Computed values

| compound | system | method | remark | result |
|---|---|---|---|---|
| dissociation of adsorbed 1,3-cyclohexadiene into adsorbed cyclo[CH2CHCHCHCHCH] and adsorbed H on Co(0001) | chd: 1,3-cyclohexadiene | r²SCAN+rVV10//rev-vdW-DF2 | the same calculation in rev-vdW-DF2 missed its lab check | energy barrier for the surface reaction from the adsorbed initial state 0.08 eV; E_a,app (from the gas-phase reactant) -1.81 eV |
| cleavage of the bond between Al and one CH3CH(CH2)CH3 ligand in Al(CH3CH(CH2)CH3)2(Me-amd)* yielding Al(CH3CH(CH2)CH3)(Me-amd)* and CH3CH(CH2)CH3* on the Al/Co termination of CoAl(110) | Me-amd: N,N'-dimethylacetamidinate | RPBE//rev-vdW-DF2 | the program warned about an electronic state; the saddle has no imaginary mode on a rigid slab; the reactant is unbound in this method, so this means little | energy barrier for the surface reaction from the adsorbed initial state 0.57 eV |
| reaction RhCp(CO)2* → Rh(CO)2* + (Cp)* on Rh(111) precovered with 1.9 (Cp) per nm² | 1.57 nm² cell | rev-vdW-DF2 | this method missed its lab check on clean surfaces' barriers; DFT didn't follow the whole path | energy barrier for the surface reaction from the adsorbed initial state 0.90 eV; E_a,app (from the gas-phase reactant) -2.26 eV |
| CHNH2* → CHNH* + H* on Mo(111) | - | optB88-vdW//rev-vdW-DF2 | the same calculation in rev-vdW-DF2 missed its lab check | energy barrier for the surface reaction from the adsorbed initial state 0.79 eV |
| the reaction C2H2* → 2 CH* on Ni/Si-terminated NiSi(010) (axes b < a < c) | - | RPBE//rev-vdW-DF2 | the barrier may be too low, as DFT didn't follow the whole path | energy barrier for the surface reaction from the adsorbed initial state 1.19 eV; E_a,app (from the gas-phase reactant) -0.95 eV |
| CH2CHCCH2* → CH2CCHCH* + H* on Ir(111) | - | r²SCAN+rVV10//rev-vdW-DF2 | the same calculation in rev-vdW-DF2 missed its lab check | energy barrier for the surface reaction from the adsorbed initial state 0.60 eV |
| the reaction Co(CO)3(NO)* → Co(CO)2(NO)* + CO* on Si-terminated CoSi2(111) | - | optB88-vdW//rev-vdW-DF2 | the same calculation in rev-vdW-DF2 missed its lab check; the saddle is mainly another motion than the bond's breaking; a reactant or product has no intact minimum | energy barrier for the surface reaction from the adsorbed initial state 0.63 eV; E_a,app (from the gas-phase reactant) 0.11 eV |
| Mo(NH)(OH)_ads → Mo(OH)_ads + NH_ads on Mo2N(001) (β phase, Mo/N surface termination) | - | optB88-vdW//rev-vdW-DF2 | the same calculation in rev-vdW-DF2 missed its lab check | energy barrier for the surface reaction from the adsorbed initial state 1.42 eV |
| reaction cyclo[C(CH)CHCHCHCH]* → cyclo[CCHCHCHCH]* + CH* on Ni-terminated δ-Ni2Si(100) (axes b < a < c) | - | r²SCAN+rVV10//rev-vdW-DF2 | the same calculation in rev-vdW-DF2 missed its lab check | energy barrier for the surface reaction from the adsorbed initial state 2.12 eV |
| Ta(HBr)(NH)Br3* dissociation into Ta(NH)Br3* + HBr* on the nitrogen-terminated (10-11) surface of ε-TaN | - | r²SCAN+rVV10//rev-vdW-DF2 | the same calculation in rev-vdW-DF2 missed its lab check | energy barrier for the surface reaction from the adsorbed initial state 0.13 eV |
| dissociation of adsorbed Si2Cl6 into SiCl2SiCl3* and Cl* on Si-terminated NiSi2(111) | - | rev-vdW-DF2 | this method missed its lab check | energy barrier for the surface reaction from the adsorbed initial state 0.63 eV; E_a,app (from the gas-phase reactant) 0.14 eV |
| the reaction Ti(CH3)(Cp)* → Ti(Cp)* + CH3* on Si-terminated C49-TiSi2(021) (axes a < c < b) | - | RPBE//rev-vdW-DF2 | - | energy barrier for the surface reaction from the adsorbed initial state 0.25 eV |
| reaction Al(N(CH3)2)2(iPr-amd)* → Al(N(CH3)2)(iPr-amd)* + N(CH3)2* on Al-terminated θ-CuAl2(001) | iPr-amd: N,N'-diisopropylacetamidinate | RPBE//rev-vdW-DF2 | - | energy barrier for the surface reaction from the adsorbed initial state 0.52 eV; E_a,app (from the gas-phase reactant) 0.42 eV |
| SiCl2CH3(ads) → CH3(ads) + SiCl2(ads) on TaSi2(10-12) with Si termination | - | r²SCAN+rVV10//rev-vdW-DF2 | the same calculation in rev-vdW-DF2 missed its lab check | energy barrier for the surface reaction from the adsorbed initial state 0.76 eV |
| dissociation of adsorbed HCHO into HCO* and H* on Al-terminated Al3Ta(110) | - | optB88-vdW//rev-vdW-DF2 | the same calculation in rev-vdW-DF2 missed its lab check | energy barrier for the surface reaction from the adsorbed initial state 1.01 eV; E_a,app (from the gas-phase reactant) -0.65 eV |
| reaction Ni(iPr-dad)2* → Ni(iPr-dad)* + iPr-dad* on Al/Ni-terminated NiAl(110) | iPr-dad: 1,4-diisopropyl-1,4-diazabutadiene | RPBE//rev-vdW-DF2 | DFT didn't follow the whole path; the reactant is unbound in this method, so this means little | energy barrier for the surface reaction from the adsorbed initial state 1.24 eV |
| the reaction SiCH3* → CH3* + Si* on Si-terminated TiSi(210) (axes b < c < a) | - | rev-vdW-DF2 | this method missed its lab check | energy barrier for the surface reaction from the adsorbed initial state 0.96 eV |
| dissociation of adsorbed SiI2CH3 into SiICH3* and I* on Si-terminated NbSi2(10-12) | - | rev-vdW-DF2 | this method missed its lab check | energy barrier for the surface reaction from the adsorbed initial state 0.12 eV |
| reaction Hacac* → acac* + H* on Co/Si-terminated CoSi(100) | Hacac: acetylacetone (enol), acac: acetylacetonate | rev-vdW-DF2 | this method missed its lab check | energy barrier for the surface reaction from the adsorbed initial state 0.64 eV; E_a,app (from the gas-phase reactant) -0.99 eV |
| dissociation of adsorbed SiBr4 into SiBr3* and Br* on Si-terminated Mo3Si(110) | - | RPBE//rev-vdW-DF2 | DFT didn't follow the whole path; the reactant is unbound in this method, so this means little | energy barrier for the surface reaction from the adsorbed initial state 0.20 eV |
| the reaction SiBr2I* → SiBrI* + Br* on Si-terminated HfSi(210) (axes b < c < a) | - | r²SCAN+rVV10//rev-vdW-DF2 | the same calculation in rev-vdW-DF2 missed its lab check | energy barrier for the surface reaction from the adsorbed initial state 0.10 eV |
| reaction Ti(N(CH3)2)2(C2H4)Cl* → Ti(N(CH3)2)2Cl* + C2H4* on Al-terminated γ-TiAl(110) | - | rev-vdW-DF2 | this method missed its lab check; the program warned about an electronic state | energy barrier for the surface reaction from the adsorbed initial state 0.59 eV |
| elementary step CH3CCH* → CH3C* + CH* on RhAl(110) with mixed Al/Rh termination | - | optB88-vdW//rev-vdW-DF2 | the same calculation in rev-vdW-DF2 missed its lab check | energy barrier for the surface reaction from the adsorbed initial state 1.93 eV; E_a,app (from the gas-phase reactant) -0.27 eV |
| dissociation of adsorbed BBB into B2* and B* on Al-terminated Al3Ti(110) | - | optB88-vdW//rev-vdW-DF2 | the same calculation in rev-vdW-DF2 missed its lab check; the surface itself rearranges; the saddle has no imaginary mode on a rigid slab | energy barrier for the surface reaction from the adsorbed initial state 1.27 eV |